First-principles data

[GGA-PBEsol] ZrTi₂Nb₂N₅ [I4mm, no. 107]: energy of formation = -1.60 eV/atom
[r²SCAN] MgPd₂Ag [P4/mmm, no. 123]: density of states within about 0.4 eV of the Fermi level = 0.301 states/eV per atom
[HSE] MnPt₂Zn₈ (001) [Immm, no. 71], t_film = 10.5 Å (remark: not the ground state; doubtful: it includes the strain energy of another functional's geometry): surface energy = 1.44 J/m2
[r²SCAN] Ca₄GeSe₅ [I4, no. 79], Fᵢ⁰, relative to the pure elements, supercell of 30 atoms: defect formation energy = -2.59 eV